Simulation summary

Q: What does Meep, on r²SCAN give for CaAuBi (space group P6<sub>3</sub>mc)?
A: The contrast of the mask's dense lines is 94.2 % and the mask's difference in best focus between two pitches is 8.8 nm.

Task: estimate the Meep, on r²SCAN result for Fe<sub>8</sub>Si (space group C2/m).
Answer: contrast of the mask's dense lines 95.8 % and mask's difference in best focus between two pitches 7.9 nm

Task: estimate the Meep, on r²SCAN result for Ni2Bi3 (space group R-3c).
Answer: contrast of the mask's dense lines 93.3 % and mask's difference in best focus between two pitches 14.2 nm

Task: estimate the Meep, on r²SCAN result for Ca2AgIn (space group Fm-3m).
Answer: contrast of the mask's dense lines 94.8 % and mask's difference in best focus between two pitches 12.3 nm

Q: What does Meep, on r²SCAN give for TmMn<sub>2</sub> (space group P6<sub>3</sub>/mmc)?
A: The contrast of the mask's dense lines is 95.5 % and the mask's difference in best focus between two pitches is 9.1 nm.

Q: What does Meep, on r²SCAN+rVV10 with the gap of HSE06 give for Ca<sub>8</sub>PbBi<sub>5</sub> (space group I-4)?
A: The contrast of the mask's dense lines is 93.4 % and the mask's difference in best focus between two pitches is 13.3 nm.

Task: estimate the Meep, on r²SCAN result for Y<sub>3</sub>HfN<sub>4</sub> (space group Cmmm).
Answer: contrast of the mask's dense lines 99.9 % and mask's difference in best focus between two pitches 13.3 nm

Task: estimate the Meep, on r²SCAN result for Ho<sub>3</sub>Ni<sub>2</sub>Sn<sub>3</sub> (space group Cmcm).
Answer: contrast of the mask's dense lines 93.2 % and mask's difference in best focus between two pitches 8.3 nm

Task: estimate the Meep, on r²SCAN result for MgTi<sub>4</sub>Co<sub>5</sub> (space group R-3m).
Answer: contrast of the mask's dense lines 93.5 % and mask's difference in best focus between two pitches 13.2 nm

Task: estimate the Meep, on r²SCAN result for Sr2RhO4 (space group I41/acd).
Answer: contrast of the mask's dense lines 98.8 % and mask's difference in best focus between two pitches 6.6 nm

Q: What does Meep, on r²SCAN give for Pr3Hg8 (space group R-3m)?
A: The contrast of the mask's dense lines is 94.7 % and the mask's difference in best focus between two pitches is 15.6 nm.

Q: What does Meep, on r²SCAN give for Sr<sub>2</sub>CoScAsO<sub>3</sub> (space group P4/nmm)?
A: The contrast of the mask's dense lines is 100 % and the mask's difference in best focus between two pitches is 10.7 nm.

Q: What does Meep, on r²SCAN give for Th<sub>2</sub>PbC (space group R-3m)?
A: The contrast of the mask's dense lines is 95.1 % and the mask's difference in best focus between two pitches is 9.6 nm.

Q: What does Meep, on r²SCAN give for Hf<sub>5</sub>O<sub>2</sub>N<sub>5</sub> (space group C2/m)?
A: The contrast of the mask's dense lines is 99.8 % and the mask's difference in best focus between two pitches is 12.0 nm.

Task: estimate the Meep, on r²SCAN result for Tm<sub>3</sub>Rh<sub>4</sub>Cd (space group R-3m).
Answer: contrast of the mask's dense lines 94.9 % and mask's difference in best focus between two pitches 7.3 nm

Q: What does Meep, on r²SCAN give for Gd2Ni2Al (space group Immm)?
A: The contrast of the mask's dense lines is 94.5 % and the mask's difference in best focus between two pitches is 9.9 nm.

Q: What does Meep, on r²SCAN give for LuIrSn (space group P-62m)?
A: The contrast of the mask's dense lines is 93.1 % and the mask's difference in best focus between two pitches is 8.3 nm.

Q: What does Meep, on r²SCAN give for LaNi<sub>5</sub>In (space group P6<sub>3</sub>/mmc)?
A: The contrast of the mask's dense lines is 93.0 % and the mask's difference in best focus between two pitches is 12.3 nm.

Q: What does Meep, on r²SCAN give for Ti2Nb3Mo4 (space group I4/mmm)?
A: The contrast of the mask's dense lines is 90.7 % and the mask's difference in best focus between two pitches is 14.1 nm.

Q: What does Meep, on r²SCAN give for LiY<sub>2</sub>Ti<sub>2</sub>O<sub>5</sub>S<sub>2</sub> (space group Immm)?
A: The contrast of the mask's dense lines is 97.4 % and the mask's difference in best focus between two pitches is 5.1 nm.

Q: What does Meep, on r²SCAN give for W<sub>3</sub>Mo<sub>4</sub> (space group I4/mmm)?
A: The contrast of the mask's dense lines is 90.2 % and the mask's difference in best focus between two pitches is 12.7 nm.

Task: estimate the Meep, on r²SCAN+rVV10 result for Ir<sub>2</sub>SnSb (space group Pmc2<sub>1</sub>).
Answer: contrast of the mask's dense lines 93.3 % and mask's difference in best focus between two pitches 6.5 nm

Q: What does Meep, on r²SCAN+rVV10 give for Ti<sub>2</sub>NbZn (space group I4/mmm)?
A: The contrast of the mask's dense lines is 94.3 % and the mask's difference in best focus between two pitches is 9.6 nm.

Task: estimate the Meep, on r²SCAN result for ScMg<sub>2</sub>Zn (space group F-43m).
Answer: contrast of the mask's dense lines 93.8 % and mask's difference in best focus between two pitches 19.1 nm